Q: What does PBE give for K3NbO8 (I-42m)?
A: The heat of formation is -1.4 eV/atom.